{"compound": "a free-standing (210) film of 8 cation layers cut from antipolar orthorhombic (Pbca) Hf0.5Zr0.5O2", "system": "indexed on a 10.0 × 5.2 × 5.1 Å cell, Hf and Zr in alternate planes, with 3 H2O taken up on each face per 73 Å² cell", "method": "r²SCAN+rVV10", "remark": "the same calculation in HSE06 missed its lab check; sensitive to the arrangement of H; the k-mesh can miss a band edge", "E_vac − E_VBM(bulk) on the side with the higher vacuum level [eV]": 6.71, "ionisation potential from the bulk valence band maximum at the lower-vacuum-level face [eV]": 6.63}